Calculated properties

- diamond cubic Si (Fd-3m), S-O pair (S_Si–O_i), charge +1, spin 1/2, about C1 symmetry, nucleus: Si with 4 Si at 2.35 to 2.36 Å, 3.66 Å from the atom with the most spin: DD-PBE0 on HSE06 geometries (remark: the isotropic part lacks core polarization) isotropic ²⁹Si hyperfine parameter A_iso -27.6 MHz, axial component b of the ²⁹Si hyperfine tensor (A∥ = a + 2b) -2.13 MHz
- 4H-SiC, C-vacancy pair (C_Si–V_Si), 4H polytype, charge -2, spin 1, on the hexagonal site of Si and the quasi-cubic site of Si, about C1 symmetry, nucleus: Si with 4 C at 1.87 to 1.91 Å, 1.89 Å from the atom with the most spin, mean of 2 alike: PBEsol on HSE06 geometries (remark: the isotropic part lacks core polarization) isotropic ²⁹Si hyperfine parameter A_iso 13.7 MHz, axial component b of the ²⁹Si hyperfine tensor (A∥ = a + 2b) 0.29 MHz